Within DFT (LDA), a P dopant on a Se site (site 1 of 4) in HfSe₈Sn₃ (P1̄) (1 out of 16) (remark: doubtful) is found to have a net spin magnetization integrated over the cell of 0.209 Bohr magnetons and a largest on-site spin moment of 0.093 Bohr magnetons. In substituting for Cu (site 2 of 3) in γ-CuMoO4 (P-1) (1 in 6) was studied in DFT-PBEsol (remark: doubtful: two programs disagree under PBEsol), where its net spin magnetization integrated over the cell equals 2 Bohr magnetons. A Ta dopant on a Zr site in AlIrMgZr (F4̄3m) (1 out of 8) was studied in DFT-PBEsol (remark: doubtful: the moment doesn't fit the electron count, so bands are partly filled on this k-mesh), where its net spin magnetization integrated over the cell equals 0.625 Bohr magnetons and its largest on-site spin moment equals 0.041 Bohr magnetons. A Mn dopant on an Ag site (site 1 of 2) in Ag₂BeSe₄Si (I4̄) (Mn doping level: 25%) was studied in WC, where its net spin magnetization integrated over the cell equals 4.042 Bohr magnetons and its largest on-site spin moment equals 3.814 Bohr magnetons.